Calculated properties

| crystal | space group | functional | real part of the dielectric constant at a wavelength of 633 nm | absorptive part ε_2 of the complex permittivity for 633 nm light |
|---|---|---|---|---|
| orthorhombic La3Ag4Zn4 | Immm, #71 | r²SCAN | -9.9 | 12 |
| Zr2NiPdAu2In2 | P-4m2 | r²SCAN | 3.1 | 14 |
| cubic NbFe4Al | F-43m, #216 | r²SCAN | 1.5 | 22 |
| orthorhombic Mg2CuSi | Amm2, #38 | r²SCAN | 7.3 | 16 |
| MnCo3Ga4 | P4/mmm | r²SCAN | 4.0 | 17 |
| rhombohedral Ho2Zn17 | R-3m, #166 | r²SCAN | -0.58 | 28 |
| monoclinic Pd2Ag4Au3 | C2/m, #12 | r²SCAN | -7.8 | 12 |
| cubic Zr2MoCu | Fm-3m, #225 | r²SCAN | -10 | 26 |
| orthorhombic BaAg3Al5 | Cmcm, #63 | r²SCAN | -1.8 | 25 |
| orthorhombic TaV3C | Pnma, #62 | r²SCAN | 1.9 | 26 |
| MgCuAl3 | P21/m | r²SCAN | -29 | 28 |
| cubic Cs2AgPbF6 | Fm-3m, #225 | r²SCAN | 0.48 | 0.14 |
| tetragonal ordered SrIn2.5Al1.5 | P-4m2, #115 | r²SCAN | -2.1 | 28 |
| monoclinic Ca4Ni2Zn3 | C2/m, #12 | r²SCAN | -6.8 | 10 |
| tetragonal La2AgZn3Ga4 | P-4m2, #115 | r²SCAN | -1.7 | 23 |
| orthorhombic Sr2Ag2Al | Fdd2, #43 | r²SCAN | -12 | 12 |